{"formula": "V2WRe", "sg": "Fm-3m", "case": "(110) surface", "xc": "DFT-r2SCAN", "surface formation energy [J/m^2]": 3.42}